amorphous Ga-Zn oxide (Ga:Zn = 5:1), Ga atom (bonded to 5 O; 3.09 Å from the defect) at an O vacancy (charge 0; the missing O was bonded to 3 Ga; nearest metals Ga at 1.2 Å, Ga at 1.7 Å, Ga at 2.6 Å, Ga at 3.1 Å and Ga at 3.1 Å)
functional: LAK on r²SCAN geometries
remark: such values missed their lab check; a learned potential made the glass; includes a lasting rearrangement of the glass
quadrupole coupling C_Q of ⁷¹Ga: 22.1 MHz

amorphous InGaZnO_x (In/Ga/Zn molar ratio 3/2/1), O atom (bonded to 2 In and 1 Ga at 1.83 to 2.13 Å), quenched sample no. 7, free of defects
functional: r2SCAN meta-GGA
remark: such values missed their lab check; a learned potential made the glass
quadrupole coupling C_Q of ¹⁷O: 5.20 MHz
field-gradient asymmetry η: 0.24

m-zirconia, defect pair of a Ca-on-Zr substitution and a C-on-O substitution, charge -1, spin 1/2, on the O site with 3 Zr at a mean 2.09 Å, about C1 symmetry, nucleus: O with 3 Zr at 2.04 to 2.16 Å, 2.74 Å from the atom with the most spin
functional: r²SCAN on HSE06 geometries
remark: in a test radical the isotropic part was over 25% off the all-electron value
isotropic ¹⁷O hyperfine coupling a: -10.4 MHz
axial ¹⁷O hyperfine coupling b (A∥ = a + 2b): -4.07 MHz

perovskite SrTiO3 with 4 Ca for Sr in 8 formula units, one quasi-random cell, (111) film clamped to the lattice of SrRuO3, space group P1, pseudocubic axes a ≤ b ≤ c
functional: DFT-LDA
remark: not checked against measurements
lattice constant a: 3.828 Å
lattice constant b: 3.834 Å
lattice constant c: 3.864 Å
volume per formula unit: 56.69 Å³